Computed values

Q: What does MGGAC give for HfTi2PdNi3P4 (No. 6)?
A: The near-Fermi-level density of states (DOS, window half-width ≈ 0.4 eV) is 0.325 states/eV per atom.

Q: What does DFT (LDA) give for Hf4GaO8 (F-43m) (-0.5% biaxial strain in the (001) plane)?
A: The near-Fermi-level density of states (DOS, window half-width ≈ 0.4 eV) is 0.226 states/eV per atom.